r2SCAN meta-GGA gives Ge4Ta3Ti3 [Amm2] a Fermi-level DOS including spin-orbit effects of 0.33 per eV per atom.
r2SCAN meta-GGA predicts that CoSn2Y3 [Pnma] has a Fermi-level DOS including spin-orbit effects of 0.52 per eV per atom.